With DFT-r2SCAN, we obtain for intermetallic Y₂CoOs₃ (space group R3̄m) an absolute local spin moment on Co including SOC of 1.50 Bohr magnetons and a net spin moment μ_S from a spin-orbit calculation of 1.16 μB per formula unit. With DFT-r2SCAN, we obtain for the rhodium aluminum silicide Rh₄AlSi₃ (space group R3) (remark: metallic, and in good metals electrons carry most of the heat) an electronic thermal conductivity κ_e at 300 K estimated using the Wiedemann-Franz law of 8.0 W/(m K), a Pugh's ductility index (B/G) of 2.55, a speed of longitudinal sound waves of 6.31 km/s, a transverse acoustic velocity of 3.20 km/s, an average elastic wave velocity v_m of 3.59 km/s, a θ_D of 453 K and a κ_ph,min of 1.3 W/(m K). Calculations on the 99Ru Mössbauer spectrum of Ru2SnP (space group Pmmn) with DFT-r2SCAN yield a Ru IS vs. Ru metal of -0.53 mm/s, a Ru quadrupole coupling constant of 0.44 mm/s, an electric field gradient V_zz at Ru of 5.66 ×10²¹ V/m² and a Ru-site field-gradient asymmetry parameter of 0.54. Calculations on the sodium neptunium plutonium sulfide Na₃NpPu₃S₈ (space group R3̄m) with r2SCAN+rVV10 yield a hole eff. mass (ab plane) of 7.6 m₀. With DFT-r2SCAN, we obtain for V2CrNiIr2Al2 (space group P-4m2) a 450 nm reflectance of 53 %, a 550 nm reflectance of 51 %, a 633 nm reflectance of 50 % and a 650 nm reflectance of 50 %. With DFT-r2SCAN, we obtain for intermetallic Mg₂In₆Sn (space group P1̄) a 24 component of the elastic stiffness tensor in Voigt notation of 0.9 GPa, a 25 component of the elastic stiffness tensor in Voigt notation of 0.3 GPa, a 26 component of the elastic stiffness tensor in Voigt notation of -7.9 GPa, a 34 component of the elastic stiffness tensor in Voigt notation of -0.5 GPa, a 35 component of the elastic stiffness tensor in Voigt notation of 2.2 GPa and a 36 component of the elastic stiffness tensor in Voigt notation of 4.8 GPa. With DFT-HSE06, we obtain for C₁₀H₆N₄O₅Zn (space group P1̄) a calculated bandgap of 2.63 eV. Calculations on the rubidium lithium rhodium fluoride RbLiRhF₆ (space group P312) with DFT-r2SCAN yield a Rh atomic magnetic moment μ(Rh) of 0.60 Bohr magnetons and a F atomic magnetic moment μ(F) of 0.04 Bohr magnetons. Calculations on half-Heusler YPdSb with DFT-r2SCAN yield a CBM effective mass of 0.57 m₀. Calculations on the platinum telluride PtTe (space group R3̄m) with r2SCAN+rVV10 yield a modulus of elasticity in shear of 9.1 GPa, a Young's modulus (Y) of 25.7 GPa, a Poisson's coefficient ν of 0.42, a volumetric mass density of 11 g/cm^3, a bulk modulus −V(∂P/∂V) of 47.8 GPa and a universal anisotropic index of 23. With r2SCAN+rVV10, we obtain for Ca6Sn2NS (space group Fm-3m) an interband imaginary permittivity ε″ at 0.5 eV of 8.3, an interband imaginary permittivity ε″ at 0.75 eV of 3.8, an interband imaginary permittivity ε″ at 1 eV of 2.3, an interband imaginary permittivity ε″ at 1.25 eV of 1.2, an interband imaginary permittivity ε″ at 1.5 eV of 0.62 and an interband imaginary permittivity ε″ at 2 eV of 4.0. Calculations on Cs2RbOsO4 (space group C2) with DFT-r2SCAN yield an average net Bader charge per Cs atom of 0.85 e, an average net Bader charge per Rb atom of 0.86 e, an average net Bader charge per Os atom of 1.85 e and an average net Bader charge per O atom of -1.10 e. With DFT-HSE06, we obtain for the rubidium europium zirconium fluoride RbEuZrF₇ (space group Cmcm) a calculated min. direct gap of 2.50 eV. With r2SCAN+rVV10, we obtain for As2 Na2 Se6 Sn1 (space group P3̄) a cell volume per atom of 25.4 Å³ per atom. With DFT-r2SCAN, we obtain for NaGdHgF6 (space group P3) an electron DOS mass m_de of 0.53 m₀, an effective conduction band density of states (300 K) of 9.7e+18 cm^-3, a separation between the lowest conduction band and the next one of the same spin of 2.17 eV, a spin splitting between the conduction band edges of 0.02 eV, an effective mass of a hole (m*_h) of 5.7 m₀ and a valence-band density-of-states effective mass of 8.9 m₀. With r2SCAN+rVV10, we obtain for the chromium oxide CrO₃ (space group Pmc2₁) a ΔE_hull of 90 meV per atom, a cohesive energy of 4.68 eV/atom and a volumetric mass density of 3.09 g/cm^3. As measured, CrO3 (Ama2) has a cohesive energy of 1733.6 kJ/mol, or 4.4919 eV per atom (298 K) and a density of 2.8 g/cm³. With DFT-r2SCAN, we obtain for intermetallic LaZn₂Sn₂ (space group I4/mmm) a ρλ along the worst axis of 20.6 ×10⁻¹⁶ Ω m². With DFT-r2SCAN, we obtain for intermetallic LaCu₂Zn₁₀ (space group Fmmm) a number of 5d electrons per lanthanum atom in filled states of 3.4, a mean energy of the filled lanthanum 5d states measured from the Fermi level of -2.07 eV, a number of 4f electrons per lanthanum atom in filled states of 0.2, a mean energy of the filled lanthanum 4f states measured from the Fermi level of -1.94 eV, a number of 3d electrons per copper atom in filled states of 9.8 and a mean energy of the filled copper 3d states measured from the Fermi level of -3.26 eV. With DFT-r2SCAN, we obtain for the barium silver silicide BaAg₆Si₂ (space group P4/mmm) a ħω_p of 4.91 eV, a root mean square (RMS) electron velocity on the Fermi surface of 8.23 ×10⁵ m/s, a ρ·λ of 17.3 ×10⁻¹⁶ Ω m², a lowest Drude plasma frequency of 4.88 eV, a maximum Drude plasma frequency of 4.93 eV and a product of bulk resistivity and mean free path (ρ_0λ) along the optimal axis of 17.0 ×10⁻¹⁶ Ω m². With DFT-HSE06, we obtain for the lithium yttrium plutonium sulfide Li₃Y₂PuS₆ (space group C2/m) a calculated min. direct gap of 2.55 eV. With r2SCAN+rVV10, we obtain for the 119Sn Mössbauer parameters of silver tin bromide Ag₂Sn₃Br₈ (space group C2/m) a site-averaged isomer shift δ_IS (CaSnO₃ or SnO₂ reference) of 4.24 mm/s. Calculations on intermetallic Ca₃Ni₄Al₇ (space group C2/m) with DFT-r2SCAN yield a mean Bader basin volume V_Bader of Ca of 13.0 Å^3, a mean Bader basin volume V_Bader of Ni of 26.0 Å^3 and a mean Bader basin volume V_Bader of Al of 13.8 Å^3. With DFT-r2SCAN, we obtain for the calcium scandium gallium selenide Ca₂ScGaSe₅ (space group Cmc2₁) a 44 component of the elastic stiffness tensor in Voigt notation of 23.9 GPa, a 55 component of the elastic stiffness tensor in Voigt notation of 31.4 GPa and a 66 component of the elastic stiffness tensor in Voigt notation of 26.6 GPa. With DFT-r2SCAN, we obtain for Ge2 Nb1 O8 Y1 (space group I4̄m2) a ΔE_f of -2.52 eV/atom.